Simulation summary

Q: What does VASP (mBJ) give for a 0.6 µm, 1×10¹⁵ cm⁻³ doped GeSi layer?
A: The reverse breakdown voltage V$_{BR}$ is 19.6 V, the electron drift velocity at the onset of breakdown is 0.788 10⁷ cm/s and the field at which the hole impact ionization coefficient reaches 10⁴ cm⁻¹ is 0.316 MV/cm.

Task: estimate the VASP (mBJ) result for a 8-micron zincblende SiC film with a doping level of 2 x 10^15 cm^-3.
Answer: reverse breakdown voltage V$_{BR}$ 896 V, electron drift velocity at the onset of breakdown 1.37 10⁷ cm/s and hole impact ionization threshold energy 3.68 eV

Q: What does VASP (PBE) give for GaN (2H polytype, 20 µm layer, dopant conc. 2E+15 cm⁻³)?
A: The reverse breakdown voltage V$_{BR}$ is 2610 V, the log₁₀ J$_{tun}$ at breakdown is -3.33 A/cm², the electric field for an electron ionisation coefficient of 10⁴ cm⁻¹ is 2.46 MV/cm and the hole impact ionization threshold energy is 3.05 eV.

Q: What does PBE bands corrected to HSE06 with PBE electron-phonon scattering, in energy-diffusion and device equations give for a 20-µm-thick 2H-AlGaN$_{2}$ drift layer doped to 1.8 × 10¹⁶ cm⁻³?
A: The reverse breakdown voltage V$_{BR}$ is 2010 V and the critical breakdown field is 3.87 MV/cm.